Computed values

* potassium scandium double molybdate (P3̄m1, No. 164): r²SCAN formation energy -2.58 eV/atom
* Ca₃AlP₃ (Pnma, No. 62), C_P, 4c site (0.04, 0.25, 0.35): r2SCAN with HSE06 band edges (remark: further charges may be stable) transition level above valence band (0/-1) 0.26 eV, transition level below conduction band (0/-1) 1.30 eV
* GeNTe (023) (C2/m, No. 12), top layer half a layer of Te, then Ge, Ge, 2 Te and Ge, from the bulk band edges: r2SCAN+rVV10 electron affinity 3.86 eV
* Sr₂Zn₂As₃ (C2/m, No. 12), Hᵢ: HSE transition level above valence band (+1/-1) 0.27 eV, transition level below conduction band (+1/-1) 0.38 eV